Simulation summary

With DFT (PBEsol), we obtain for F6KLiRhTl (F-43m) a calculated band gap of 1.78 eV.

Calculations on AlBiS2 (R-3m) with DFT (PBEsol) yield a calculated band gap of 0.00 eV.

Calculations on the (110) facet of Ag4AuBa5 (P4/mmm) (8.5-Å-thick slab) with HISS yield a calculated band gap of 0.00 eV.

Calculations on a (100) thin film of N2SrTi (ca. 10 Å thick, outermost titanium exchanged for hafnium) with HISS+SOC yield a calculated band gap of 2.50 eV.